Formula; Symmetry; Method; Result
AlB2-type Al₂Th; -; PBEsol; net spin moment 0.00 μB per atom
IrLiS₂; No. 62; r2SCAN; net spin moment 0.00 μB per atom
La2CrO6; C2/c; r2SCAN; "wave-like tunneling fraction of the lattice thermal conductivity at 300 K from the Boltzmann transport equation with r2SCAN 19 %; r2SCAN anisotropy ratio (max/min) of the lattice thermal conductivity κ_L at 300 K 1.9; lattice thermal conductivity along the least conductive direction at 300 K (r2SCAN) 1.33 W m-1 K-1; average frequency-normalised phonon broadening at 300 K at the r2SCAN level 4.2 %; lattice thermal conductivity along the most conductive direction at 300 K (BTE, r2SCAN) 2.55 W m-1 K-1; thermal-conductivity-weighted median phonon mean free path at 300 K from r2SCAN BTE calculations 9.2 nm"
ZrSe₂Cl₂; No. 12; HSE06; calculated lowest direct bandgap 1.76 eV
MoPt2-type VPt2; Immm; r2SCAN; "bulk modulus 271 GPa; shear modulus 122 GPa; Young modulus 318 GPa"
Ga₂BeI₄; No. 4; r2SCAN; net spin moment 0.00 μB per atom
NaMg3In2; P4/mmm; phonons alone in r²SCAN, at 300 K; electron MFP at 300 K from r²SCAN 12.1 nm
RbCdSb; P63/mmc; r²SCAN+rVV10; calculated Kane energy E_P of the lowest direct interband transition 10.80 eV
BaGeN2; Cmce; r2SCAN; volume per atom 16.6 Å³ per atom
W₃LiSe₉; No. 1; r²SCAN+rVV10; calculated electronic band gap 0.00 eV
NaLaSiO4; Pnma; r2SCAN; E_f -3.16 eV per atom
Li3WO4; P-1; r²SCAN+U; E_f -2.27 eV per atom